| compound | case | theory | remark | QTAIM charge of the attacked Sn center [e] | AIM charge on the departing oxygen atom [e] | Bader charge of the molecule's attacking hydrogen [e] | net atomic charge of the transferred H from Bader analysis [e] |
|---|---|---|---|---|---|---|---|
| amorphous SnO2 | reaction Sn-O + H2 → Sn-H + H-O of one molecule with one Sn-O bond, at one 2.05 Å bond picked for a low transition state, with the attacked Sn bonded to 5 O, and the leaving O to 3 Sn at angles of 102° and 131° to the bond, at the transition state | r2SCAN+rVV10 | a learned potential made the glass; other bonds change too; reducing the cations instead may be far more favourable; the H passes by way of another atom; the attacked bond doesn't fully break | 2.48 | -1.27 | -0.24 | 0.29 |